NbRh [Pmma, #51], substitutional cadmium impurity at the rhodium site (CdRh) (site 2 of 2), 16.7% Cd doping / PBEsol / electronic DOS in a window of about ±0.4 eV centered on the Fermi energy: 0.792 states/eV per atom
MoN$_6$Ta$_5$ [P-6, #174], neutral tantalum vacancy (VTa) (site 1 of 4), 36-atom supercell / HSE06 / electronic DOS in a window of about ±0.4 eV centered on the Fermi energy: 0.155 states/eV per atom
CuNi$_3$PdSc [R3m, #160] / MS2 / electronic DOS in a window of about ±0.4 eV centered on the Fermi energy: 1.033 states/eV per atom
In4Ga2Sb5P [C2] / rMS-RPBEl / electronic DOS in a window of about ±0.4 eV centered on the Fermi energy: 0.537 states/eV per atom
HfN$_2$Nb [P-6m2, #187], neutral interstitial carbon atom (C$_\text{i}$), 48-atom supercell / PBEsol / electronic DOS in a window of about ±0.4 eV centered on the Fermi energy: 0.298 states/eV per atom
Ag$_2$Nb$_3$Se$_6$Te [Amm2, #38] / r2SCAN / electronic DOS in a window of about ±0.4 eV centered on the Fermi energy: 0.396 states/eV per atom
GeSiSrZn$_2$ [I4mm, #107], neutral strontium vacancy (VSr), 25-atom supercell / HSE06 / electronic DOS in a window of about ±0.4 eV centered on the Fermi energy: 0.172 states/eV per atom
AlC$_2$Fe$_2$GaLa$_4$ [I4/mmm, #139] / vdW-DF-C09 / electronic DOS in a window of about ±0.4 eV centered on the Fermi energy: 0.815 states/eV per atom / spin polarisation in the vicinity of the Fermi level: -10.07 % / maximum spin magnetic moment on a single atom: 1.056 μ_B